Simulation summary

HSE run on Hf1 N2 Pt2 Zr3 (P3m1) (remark: doubtful: it includes the strain energy of another functional's geometry) finished: formation enthalpy = -1.30 eV per atom
PET-OMat-S (machine-learned potential) run on Ga1 Ge1 Ru2 (P4/mmm) finished: formation enthalpy = -0.26 eV per atom
GGA-PBEsol run on Ba1 O3 Sb1 (R3) finished: formation enthalpy = -2.00 eV per atom
GGA-PBEsol run on Pt1 Rh1 W1 (I4mm) finished: formation enthalpy = -0.26 eV per atom
r²SCAN+rVV10 run on Ca1 Pb2 S3 Sr1 Te1 (Pm) finished: formation enthalpy = -1.47 eV per atom
r²SCAN run on SrGaP (P4/nmm) finished: formation enthalpy = -0.81 eV per atom
PET-OMAD-S (machine-learned potential) run on Al3BPAsSb2 (Amm2) finished: formation enthalpy = 0.01 eV per atom
HSE run on Al3 Cu4 Rh1 (P3m1) (remark: doubtful: it includes the strain energy of another functional's geometry) finished: formation enthalpy = -0.15 eV per atom
PET-OMat-S (machine-learned potential) run on Cd1 Ge1 Ru3 Si1 (I4/mmm) finished: formation enthalpy = -0.19 eV per atom
r²SCAN+rVV10 run on KRbLaYTe4 (P2/m) finished: formation enthalpy = -1.69 eV per atom
PBEsol+SOC run on Ag1 C1 Lu2 Ru1 (P4/mmm) (remark: doubtful: it includes the strain energy of another functional's geometry) finished: formation enthalpy = -0.38 eV per atom
MACE-MPA-0+D3(BJ) (machine-learned potential) run on Cd1 Mg1 S5 Zn3 (R3m) finished: formation enthalpy = -0.94 eV per atom